Calculated properties

γ′-Fe4C in Pm-3m, +2% biaxial strain in the (001) plane by PET-OMat-S (machine-learned potential) -> energy relative to the unstrained cell 8.116 meV/atom, mean in-plane stress, positive in tension 5.926 GPa
Ga3InCu4O8 in P-3m1, +1.5% shear, axes [11-20] and [0001] by CHGNet 0.3.0 (machine-learned potential) -> energy relative to the unstrained cell 0.137 meV/atom, shear stress 0.248 GPa
Nb3Ru2Al7 in Fmmm, -1.5% biaxial strain in the (100) plane by MACE-MPA-0 (machine-learned potential) -> energy relative to the unstrained cell 5.790 meV/atom, mean in-plane stress, positive in tension -3.733 GPa
Zn3CdO4 in Amm2, (001) biaxial strain, ε = +4.5% by GGA-PBE -> energy relative to the unstrained cell 12.03 meV/atom, mean in-plane stress, positive in tension 3.133 GPa
fluorite-type CoSi2 in Fm-3m, -0.5% axial strain in the [111] direction by PET-OMAD-S (machine-learned potential) -> energy relative to the unstrained cell 0.314 meV/atom, uniaxial stress, positive in tension -1.465 GPa
SnHfSeS3, freestanding sheet, uniaxially strained by -1% along a shortest lattice vector by GGA-PBEsol -> energy relative to the unstrained cell 0.950 meV/atom, uniaxial stress, positive in tension -0.751 N/m
4H-Ag in P63/mmc, +2.4% biaxial strain in the (0001) plane by EAM (force field) -> energy relative to the unstrained cell 9.613 meV/atom, mean in-plane stress, positive in tension 3.575 GPa
Ga3Lu in Pm-3m, +4.5% axial strain in the [111] direction by PET-OMat-S (machine-learned potential) -> energy relative to the unstrained cell 9.285 meV/atom, uniaxial stress, positive in tension 3.415 GPa
Cd2HgS2Se in P3m1, (0001) biaxial strain, ε = -2.4% by LAK -> energy relative to the unstrained cell 9.372 meV/atom, mean in-plane stress, positive in tension -2.167 GPa
Cd2HgF6 in P-3m1, +3% biaxial strain in the (0001) plane, other dimensions held by MACE-MPA-0 (machine-learned potential) -> energy relative to the unstrained cell 13.66 meV/atom, mean in-plane stress, positive in tension 4.698 GPa
zinc-blende InAs in F-43m, +1.5% uniaxial strain along [111] by GGA-PBE -> energy relative to the unstrained cell 1.634 meV/atom, uniaxial stress, positive in tension 1.189 GPa
Ge2Sb2S5 in Cm, (001) biaxial strain, ε = -1% by r²SCAN -> energy relative to the unstrained cell 1.604 meV/atom, mean in-plane stress, positive in tension -1.007 GPa
AgLiSe in P21, +1.5% (001) biaxial strain, out-of-plane dimension fixed by PET-OMat-S+D3(BJ) (machine-learned potential) (remark: doubtful) -> energy relative to the unstrained cell 3.033 meV/atom, mean in-plane stress, positive in tension 1.704 GPa
TiPtMgO4 in Imma, ε = +2% along [001], all other strain components zero by GGA-PBEsol -> energy relative to the unstrained cell 2.197 meV/atom, uniaxial stress, positive in tension 3.375 GPa
2H delafossite AlCuO2, +2% (0001) biaxial strain, out-of-plane dimension fixed by rigid-ion Morse (force field) -> energy relative to the unstrained cell 9.226 meV/atom, mean in-plane stress, positive in tension 7.186 GPa
white tin (Sn), (110) biaxial strain, ε = +1% by GFN1-xTB (tight binding) -> energy relative to the unstrained cell 2.570 meV/atom, mean in-plane stress, positive in tension 1.905 GPa